compound & space group & case & method & remark & result \\
\hline
wurtzite InSb & - & (10-10)-oriented surface, 12.1 Å film & PET-MAD-S 1.6 (machine-learned potential) & - & surface energy γ 0.4 J m-2 \\
SnBiSbTe$_4$ & - & neutral bismuth-on-antimony antisite ($\mathrm{Bi_{Sb}}$) in a sheet, 28-atom cell & LAK & doubtful & valence band maximum below the vacuum level 4.8 eV \\
KMgH3 & Pm-3m & neutral H vacancy, 40-atom cell & DFT-PBE & - & maximum local spin moment 0.034 Bohr magnetons \\
WMoTe4 & Pmma & - & DFT-r2SCAN & doubtful: it includes the strain energy of another functional's geometry & ΔH$_f$ -0.2 eV atom⁻¹ \\